Calculated properties

With PBEsol, we obtain for a (010)-oriented surface of triclinic BaAgF5 (No. 2) (film thickness 13.5 Å) a VBM depth below vacuum of 8.30 eV.

With PBEsol+SOC, we obtain for a (001) film of CeTeCl (about 8 Å thick, with O for the outermost Te) a calculated band-gap energy of 0.00 eV.

With TM, we obtain for an atomically thin sheet of monoclinic BiRhBr6 (No. 5) (2 ML) an electron effective mass of 5.34 m_0.

Calculations on cubic La6Ga2NO (No. 225) with HSE06 yield an average DOS within approximately ±0.4 eV of the Fermi level of 0.399 states/eV per atom.

Calculations on Pd4Ag (R-3m) with PBEsol yield an average DOS within approximately ±0.4 eV of the Fermi level of 1.406 states/eV per atom.

Calculations on vanadium incorporated on the Nb sublattice in cubic NbSi (No. 198) (1 of 16 replaced) with HSE06 yield an energy of substitution of 0.38 eV.

Calculations on a (001)-oriented surface of monoclinic MgRuO4 (No. 13) (film thickness 10.1 Å) with PBEsol+DMFT yield a maximum PM-phase persistent d-shell moment of 1.064 Bohr magnetons and a largest instantaneous d-shell magnetic moment of 1.889 Bohr magnetons.

Calculations on tetragonal Sc2Te (No. 139) with rMS-RPBEl yield an average DOS within approximately ±0.4 eV of the Fermi level of 0.874 states/eV per atom.

With LDA, we obtain for a sheet of AsO2 an electron affinity of 5.08 eV.

Calculations on Ag incorporated on the Ca sublattice (AgCa) (site 1 of 3) in breyite (CaSiO3) (1 of 6 replaced) with r2SCAN yield a total spin moment ms of the cell of 1 Bohr magnetons and a largest local magnetic moment (spin contribution) of 0.526 Bohr magnetons.

Calculations on a neutral In vacancy (VIn) in trigonal Y3IrPdAgIn3 (No. 143) (27-atom simulation cell) with r2SCAN yield an average DOS within approximately ±0.4 eV of the Fermi level of 0.527 states/eV per atom.

Calculations on a (100)-oriented surface of tetragonal CaRuNiSi2 (No. 119) (film thickness 7.9 Å) with HSE06 yield a calculated band-gap energy of 0.00 eV.

With r2SCAN, we obtain for tetragonal ZrNb5Mo10 (No. 141) (two solute atoms far from each other) an average DOS within approximately ±0.4 eV of the Fermi level of 0.611 states/eV per atom and a defect–defect interaction energy (negative if attractive) of 0.072 eV.

Calculations on a neutral Al vacancy (VAl) (site 1 of 2) in trigonal La3Al4Si6 (No. 164) (52-atom simulation cell) with r2SCAN-L yield an average DOS within approximately ±0.4 eV of the Fermi level of 0.299 states/eV per atom.

With TM, we obtain for a (100)-oriented surface of marcasite-type RuN2 (film thickness 8.1 Å) an average DOS within approximately ±0.2 eV of the Fermi level of 0.468 states/eV per atom.

Calculations on a (001)-oriented surface of orthorhombic Sc2CuSe (No. 63) (film thickness 11.6 Å) with r2SCAN yield a γ_surf of 1.24 J m-2.

Calculations on a (110)-oriented surface of monoclinic Sr2Mn2SnO8 (No. 12) (film thickness 10.4 Å) with r2SCAN yield an electron affinity of 3.38 eV.

Calculations on Pb incorporated on the In sublattice (PbIn) in tetragonal Zr5In2Sn (No. 140) (1 of 8 replaced) with SG4 (remark: doubtful: it includes the strain energy of another functional's geometry) yield an energy of substitution of -0.13 eV.

Calculations on Hf substituting for Ta in Sr2YTaO6 (P21/c) (1 in 4) with MS-B86bl yield a total spin moment ms of the cell of 1 Bohr magnetons and a largest local magnetic moment (spin contribution) of 0.125 Bohr magnetons.

Calculations on O substituting for N (next to 4 Al and 2 In) in Sc2InAl3N6 (Pmm2) (1 in 24) with rev-vdW-DF2 (remark: doubtful: it includes the strain energy of another functional's geometry) yield an energy of substitution of -2.42 eV.

With r2SCAN, we obtain for a (001)-oriented surface of tetragonal IrPd8 (No. 139) (film thickness 5.8 Å) a workfunction of 5.11 eV.

With PBEsol, we obtain for a neutral Br vacancy (VBr) in tetragonal CsO4Br (No. 141) (24-atom simulation cell) (remark: doubtful: the cell isn't fully relaxed) a total spin moment ms of the cell of 3 Bohr magnetons and a largest local magnetic moment (spin contribution) of 0.494 Bohr magnetons.

Calculations on a (10-10)-oriented surface of hexagonal Ti5Ta (No. 189) (film thickness 8.7 Å) with r2SCAN (remark: doubtful: it includes the strain energy of another functional's geometry) yield a γ_surf of 2.00 J m-2.

With PET-OMat-S (machine-learned potential), we obtain for rhombohedral Au3In3Sn (No. 148) a shear modulus (VRH average) of 6.40 GPa, an E_Hill of 18.46 GPa, an elastic tensor component C11 of 66.71 GPa, an elastic tensor component C12 of 56.04 GPa, an elastic tensor component C13 of 44.24 GPa and an elastic tensor component C33 of 55.99 GPa.